Calculated properties

## AlN(0001) with 0.75 ML F (three per four top-layer Al atoms), recoil ejection of F from the surface, 1.00 nm² slab at 0 K, outermost F launched along the outward normal, 1 bond to substrate Al
r2SCAN molecular dynamics results
remark: not checked against measurements
outward kinetic energy left to the F once it has escaped (estimated after a recoil of 10.13 eV): 2.60 eV